DFT results

[PBEsol] Sn2PbTeO4Br2 (space group Amm2) (remark: doubtful: the cell and its end members may not have kept one structure): alloy formation enthalpy from the Amm2 parent compounds Pb3TeO4Br2 and Sn3TeO4Br2 = 5.267 meV/atom